| Crystal | Symmetry | Method | ρ_calc [g/cm³] | Energy relative to competing phases [meV atom⁻¹] | Cohesive energy (E_coh) [eV/atom] |
|---|---|---|---|---|---|
| La3ZnRhS7 | P63 | DFT-r2SCAN | 4.84 | 42 | 5.11 |